Calculated properties

OH-terminated amorphous HfO2 (6.7 OH nm⁻²), reaction O-H* + HfI4 → O-HfI3* + HI, 1.19 nm² cell by ωB97M-V//r2SCAN+rVV10 (remark: r2SCAN+rVV10 missed its lab check on barriers; one patch of a glass that a learned potential made) → reaction barrier from the adsorbed state 0.98 eV, saddle-point energy relative to the isolated reactants -2.26 eV
amorphous Si3N4 with 4.3 NH2 and 4.3 NH per nm², reaction N-H* + SiH3Cl → N-SiH2Cl* + H2, 1.16 nm² cell by rev-vdW-DF2//r2SCAN+rVV10 (remark: r2SCAN+rVV10 missed its lab check on barriers; its edge-sharing tetrahedra may be unusually reactive; one patch of a glass that a learned potential made; other bonds change too; the slab has a lower form) → reaction barrier from the adsorbed state 1.54 eV, saddle-point energy relative to the isolated reactants 0.74 eV
otherwise H-covered Si(001)-2×1, reaction Br* + H* → HBr(g) (recombinative desorption) at neighbouring atoms of two dimers in one row (Ge-Br and Ge-H), 2.36 nm² cell by rev-vdW-DF2//r2SCAN+rVV10 (remark: r2SCAN+rVV10 missed its lab check on barriers; no saddle was found) → E_act 2.42 eV
bare W(110), reaction [C5H7O2]* + Mo(C6H6)2 → [C5H7O2]Mo(C6H6)* + C6H6 at a full inhibitor layer of acetylacetone (enol) (bound by Hacac → C5H7O2* + ½ H2; 2.7 per nm²), 1.48 nm² cell by rev-vdW-DF2//r2SCAN+rVV10 (remark: not checked against measurements; from a constrained structure, not a true saddle) → reaction barrier from the adsorbed state 2.26 eV
α-quartz SiO2(0001) with 9.7 geminal silanols per nm², etch step (*O)2SiF2 + H2O(g) + H2O(g) → (*O)SiF2(OH) + *OH + H2O(g) (H2O breaking the Si-O back bond, with a second H2O as the proton's relay), 1.44 nm² cell by RPBE//r2SCAN+rVV10 (remark: r2SCAN+rVV10 missed its lab check on barriers) → activation energy Ea with respect to the adsorbed reactant state 1.99 eV, ΔETS vs. isolated reactants 1.44 eV, reverse barrier from the adsorbed products 0.97 eV
otherwise H-covered Si(001) with a (2×1) reconstruction, reaction Si2H5* + H* → SiH2* + SiH4(g) (elimination from an adsorbed fragment; the group's SiH3 leaves with the other site's H, and its Si atom bonds to that site) at the two atoms of one dimer (Si-Si2H5 and Si-H), 2.36 nm² cell by HSE06-D3(BJ)//r2SCAN+rVV10 (remark: not checked against measurements) → E_act 2.58 eV, reverse barrier from the adsorbed products 1.44 eV
hydroxylated wz-ZnO(0001) slab with a bridging OH surface density of 5.6 nm⁻², reaction O-H* + HfCl4 → O-HfCl3* + HCl, 1.08 nm² cell by optB88-vdW//r2SCAN+rVV10 (remark: r2SCAN+rVV10 missed its lab check on barriers; includes a rearrangement of the surface; other bonds change too; the polar slab has an unscreened field) → reaction barrier from the adsorbed state 0.94 eV
amorphous Al2O3 with 7.2 OH per nm², carrying the product of Mo(C6H6)2 → Mo(C6H6)* + C6H6, reaction Mo(C6H6)* + H2 → MoH(C6H6·H)*, 1.11 nm² cell by r2SCAN+rVV10 (remark: not checked against measurements; a lower path may exist; one patch of a glass that a learned potential made; the precursor's own reaction is doubtful; the slab has a lower form) → reaction barrier from the adsorbed state 1.07 eV, saddle-point energy relative to the isolated reactants 0.67 eV
bare Ge(100), with buckled dimers (p(2×2)), etch step CH3F(g) → CH3 (on 1 Ge) + F (on 1 Ge) (CH3F breaking its C-F bond), 1.28 nm² cell by RPBE//r2SCAN+rVV10 (remark: not checked against measurements) → energy barrier from the adsorbed state 0.62 eV, ΔETS (relative to the separated reactants) 0.74 eV, activation energy of the reverse reaction 2.35 eV, effective activation energy Ea,eff (largest uphill climb from any state to a later one) 0.74 eV
clean platinum (111) surface, reaction Cl* + SiMe3* → SiMe3Cl (ligand's removal by a reducing agent's fragment; following SiMe3Cl → SiMe3* + Cl*; the grafted Si is bonded to one Pt of the surface), 1.07 nm² cell by RPBE//r2SCAN+rVV10 (remark: not checked against measurements; its electronic state is in doubt) → E_act 1.08 eV, reverse barrier from the adsorbed products 1.15 eV
OH-terminated amorphous TiO2 (4.1 OH nm⁻²), reaction C5H7O2* + H2O → Hacac + OH* at a full inhibitor layer of acetylacetone (enol) (bound by Hacac + OH* → C5H7O2* + H2O; 2.0 per nm²), 1.46 nm² cell by r2SCAN+rVV10 (remark: this method missed its lab check on layers' densities and losses; one patch of a glass that a learned potential made) → reaction barrier from the adsorbed state 0.69 eV, saddle-point energy relative to the isolated reactants 0.01 eV, reaction energy from the separated reactants to the adsorbed products -0.05 eV, reaction energy between isolated reactants and isolated products 0.82 eV, desorption energy E_des of the gas-phase product 0.87 eV
otherwise clean GaAs(001)-β2(2×4), reaction H* + H* → H2(g) (recombinative desorption) at a threefold atom at the trench's edge and the dimer atom that it bears (Ga-H and As-H), 2.55 nm² cell by rev-vdW-DF2//r2SCAN+rVV10 (remark: r2SCAN+rVV10 missed its lab check on barriers; a higher saddle may lie on the way) → E_act 1.44 eV, reverse barrier from the adsorbed products 1.43 eV
4H-SiC(0001), with one OH on each top Si atom, reaction O-H* + MoOCl4 → O-MoOCl3* + HCl, 0.98 nm² cell by optB88-vdW//r2SCAN+rVV10 (remark: r2SCAN+rVV10 missed its lab check on barriers; a higher saddle may lie on the way; an electron probably moves on adsorption; on the hexagonally stacked one of this polytype's two terraces) → reaction barrier from the adsorbed state 1.18 eV
amorphous InGaZnO4 with a surface OH concentration of 6.9 per nm², reaction O-H* + O-SiHCl2* → (O)2SiHCl* + HCl (later ligand exchange; following O-H* + SiHCl3 → O-SiHCl2* + HCl; the grafted Si is bonded to one O of the surface), 1.16 nm² cell by HSE06-D3(BJ)//r2SCAN+rVV10 (remark: r2SCAN+rVV10 missed its lab check on barriers; may be largely strain; one patch of a glass that a learned potential made; the saddle covers only part of the step) → E_act 0.62 eV, reverse barrier from the adsorbed products 0.85 eV